DFT results

We ran BLYP on the Cs2CrF6 (110) surface (Fm-3m, #225) (6.3 Å thick) and found that its ionization potential is 5.35 eV.
When the antifluorite magnesium germanide (111) surface (14.7 Å thick) is calculated with PBEsol+D3(BJ), the ionization potential is 3.29 eV.
When the Tl2HgGeTe4 (100) surface (I-42m, #121) (8.3 Å thick) is calculated with DFT (r2SCAN), the ionization potential is 5.39 eV.
We ran HISS+SOC on the MgCd2Zn2S5 (010) surface (Cm, #8) (3.9 Å thick) and found that its ionization potential is 7.22 eV.
When the Cs2NiPo2 (010) surface (Immm, #71) (8.4 Å thick) is calculated with DFT (PBEsol), the ionization potential is 3.27 eV.
When the Rb2SrSnTe4 (001) surface (I-42m, #121) (11.9 Å thick) is calculated with hybrid DFT (HSE06), the ionization potential is 5.50 eV.
We ran DFT (r2SCAN) on the YbZn2As2 (11-20) surface (P-3m1, #164) (4.1 Å thick) (remark: doubtful) and found that its ionization potential is 3.64 eV.
We ran HSE03 on the (100) surface of SrCu2SiS4 (I-42m) (12.3 Å film) and found that its ionization potential is 5.48 eV.